Computed values

compound & system & method & remark & Fermi-referenced W 4f7/2 XPS binding energy calibrated to a single measured peak [eV] & EB(W 4f7/2) − EB(substrate W 4f7/2) [eV] \\
\hline
bare W(110) & surface W atom (bonded to 10 W, and to O of the adsorbate; level with the adsorbate-free surface's top heavy atom; one of 4 alike) beside reacted O2 (split into 2 × O (on W)), coverage 0.88 per nm² & PBEsol ΔSCF on r2SCAN+rVV10 geometries & its lab check passed, but had no case like this; other products may be lower & 31.42 & 0.03 \\